Computed values

harmonic transition-state theory on RPBE//rev-vdW-DF2 gives the decomposition of chemisorbed or physisorbed SiClCH3 to surface-bound SiCH3 and Cl on Co/Si-terminated CoSi(100) a log10 of the forward rate constant in s⁻¹ (200 °C) of 11.0, a log10 of the forward rate constant in s⁻¹ (300 °C) of 11.3, a log10 of the forward rate constant in s⁻¹ (400 °C) of 11.6 and a log10 of the backward rate constant in s⁻¹ (300 °C, per site at unit coverages) of 11.3.
harmonic transition-state theory on optB88-vdW//rev-vdW-DF2 predicts that the decomposition of chemisorbed or physisorbed AlH(CH3)2Cl to surface-bound AlH(CH3)2 and Cl on Al/Co-terminated CoAl(110) (remark: the same calculation in rev-vdW-DF2 missed its lab check on barriers; no saddle, as the path falls straight to the products; further bonds break past the saddle) has a log10 of the forward rate constant in s⁻¹ (200 °C) of 12.9, a log10 of the forward rate constant in s⁻¹ (300 °C) of 12.8, a log10 of the forward rate constant in s⁻¹ (400 °C) of 12.7 and a log10 of the backward rate constant in s⁻¹ (300 °C, per site at unit coverages) of 8.6.
harmonic transition-state theory on rev-vdW-DF2 predicts that scission of surface-bound Ru(CO)4 into surface-bound Ru(CO)3 and CO on Ru(0001) predosed with H to 3.9 atoms/nm² (supercell area of 1.02 nm²) (remark: this method missed its lab check on clean surfaces' barriers; a ligand is bound by another atom than usual; an adsorbed state may be short-lived; the search may have missed a lower arrangement of the layer; an earlier saddle may be higher; may be too fast, as any rise to the separated fragments isn't counted) has a log10 of the forward rate constant in s⁻¹ (200 °C) of 10.2, a log10 of the forward rate constant in s⁻¹ (300 °C) of 10.9 and a log10 of the forward rate constant in s⁻¹ (400 °C) of 11.3.
harmonic transition-state theory on r²SCAN+rVV10//rev-vdW-DF2 predicts that the reaction SiF3CH3* → SiF2CH3* + F* on Mo(110) (remark: the same calculation in rev-vdW-DF2 missed its lab check on barriers; DFT didn't follow the whole path) has a log10 of the forward rate constant in s⁻¹ (200 °C) of 9.0, a log10 of the forward rate constant in s⁻¹ (300 °C) of 9.4, a log10 of the forward rate constant in s⁻¹ (400 °C) of 9.6, a log10 of the backward rate constant in s⁻¹ (300 °C, per site at unit coverages) of 3.0 and a log10 of the reaction probability per collision from the gas (300 °C) of -2.3.